Compound	System	Theory	Remark	¹⁷O QCC (C_Q) [MHz]
a-InGaZnO₄ (cooling rate 3 K/ps)	O atom (bonded to 2 In, 1 Ga and 1 Zn; to 1 In, 1 Ga and 1 Zn without the defect; 3.52 Å from the defect) at an O vacancy holding two H (charge +2; as one H on metal and a hydroxyl; the missing O was bonded to 1 In, 1 Ga and 1 Zn; nearest metals In at 2.0 Å, Ga at 2.0 Å, Zn at 2.5 Å, Zn at 2.9 Å and Ga at 2.9 Å)	LAK on r²SCAN geometries	such values missed their lab check; a learned potential made the glass	1.66